LaPd6Sn [P4/mmm] by r2SCAN (remark: metallic, and in good metals electrons carry most of the heat) => ratio of bulk modulus to shear modulus 2.88, longitudinal sound velocity 4.31 km/s, transverse sound velocity 2.10 km/s, mean sound velocity vm 2.36 km/s, TD 271 K, minimum lattice thermal conductivity 0.71 W/(m·K)
Fr2PBr5 [I4mm] by HSE06 => computed minimum vertical gap between the valence and conduction bands 3.38 eV, computed band gap with SOC 3.11 eV, computed lowest direct bandgap including spin-orbit interaction 3.34 eV
Ca2ScNi3As4 [P-4m2] by r2SCAN => nearest-neighbour Ni–As distance 2.37 Å, nearest-neighbour Sc–As distance 2.61 Å, nearest-neighbour Ca–As distance 3.13 Å
Ca2ZrPt4Ge3 [P-4m2] by r2SCAN => Ca 3d partial density of states at the Fermi level per eV per Ca atom 0.28, Zr 4d partial density of states at the Fermi level per eV per Zr atom 0.77, Pt 5d partial density of states at the Fermi level per eV per Pt atom 0.43, Ge 4s partial density of states at the Fermi level per eV per Ge atom 0.045, Ge 4p partial density of states at the Fermi level per eV per Ge atom 0.43